Computed values

Calculations on indium monoantimonide (P2₁/m) with LDA yield an average vF of 9.814 10⁵ m/s.
Calculations on YNiRh (P-6m2) (on the lattice of YNiCu) with PBEsol yield an average vF of 2.153 10⁵ m/s, a highest spin magnetic moment among all atomic sites of 0.000 Bohr magnetons, a free-carrier plasma energy averaged over all directions of 1.570 eV, an ab-plane unscreened plasma frequency of 1.168 eV, a c-axis Drude plasma frequency of 2.160 eV and a directionally averaged resistivity–mean free path product of 72.58 10⁻¹⁶ Ω m².
With PBEsol, we obtain for platinum monoboride (P4/nmm) (remark: doubtful: the k-mesh, or the interpolation on it, may be too coarse) an average vF of 4.350 10⁵ m/s.
Calculations on Sc2AgGa (Fm-3m) with WC yield an average vF of 2.600 10⁵ m/s.
With OFR2, we obtain for vulcanite cupric telluride (Pmmn) an average vF of 7.139 10⁵ m/s.
Calculations on ZnZr (P4/mmm) with WC (remark: doubtful) yield an average vF of 2.935 10⁵ m/s, a free-carrier plasma energy averaged over all directions of 1.931 eV, an ab-plane unscreened plasma frequency of 1.934 eV, a c-axis Drude plasma frequency of 1.923 eV, a directionally averaged resistivity–mean free path product of 53.10 10⁻¹⁶ Ω m² and an in-plane ρλ product of 52.93 10⁻¹⁶ Ω m².
Calculations on ordered Zr₀.₅Ti₀.₅Fe (P4/mmm) with HSE06 (remark: doubtful) yield an average vF of 5.706 10⁵ m/s.
Calculations on B2 CuPd with LDA yield an average vF of 3.044 10⁵ m/s.
Calculations on Pd₂ZrSr (P4/mmm) (-1.5% biaxial strain in the (001) plane, other dimensions held) with r²SCAN (remark: doubtful) yield an average vF of 4.332 10⁵ m/s.
With HSE06, we obtain for PtV (P4/mmm) an average vF of 8.873 10⁵ m/s.
Calculations on RhIr₃ (Pm-3m) with LDA (remark: doubtful) yield an average vF of 5.833 10⁵ m/s.
With WC, we obtain for SnGaYAl (Pmmm) an average vF of 6.908 10⁵ m/s.